First-principles data

cubic BAs, H-Si pair (H_i–Si_As), charge 0, atom: As with 4 B at 2.04 to 2.07 Å, 2.9 Å from the defect; PBEsol ΔSCF on r²SCAN geometries (remark: such values missed their lab check; one k-point can split like atoms by about 0.3 eV); As 3d core-level binding energy shift from the defect-free crystal: 0.12 eV
zinc-blende GaAs, S-Mg pair (SAs–MgGa), charge 0, atom: As with 3 Ga at 2.42 to 2.43 Å and 1 Mg at 2.55 Å, 2.5 Å from the defect; r²SCAN ΔSCF (remark: such values missed their lab check; one k-point can split like atoms by about 0.3 eV); As 3d core-level binding energy shift from the defect-free crystal: -0.43 eV; initial-state contribution to the As 3d core-level shift relative to the perfect crystal: -0.52 eV; core-hole screening component of the arsenic 3d XPS chemical shift vs. the defect-free crystal: 0.09 eV
Al2O3/As-terminated In0.5Ga0.5As(001), As atom (bonded to 1 Al at 2.42 Å, 1 Ga at 2.45 Å and 1 In at 2.62 Å; 4.9 Å from the defect's centre; 0.7 Å into the In0.5Ga0.5As from the interface) at an O vacancy (charge 0; 1.0 Å into the amorphous Al2O3 from the interface) in a stack; r²SCAN ΔSCF on HSE06 geometries (remark: atoms' shifts narrowly missed their lab check; one small model of the interface; the alloy is an ordered stand-in; includes a wider rearrangement of the stack); As 3d core-level shift relative to the mean binding energy inside defect-free In0.5Ga0.5As: -0.42 eV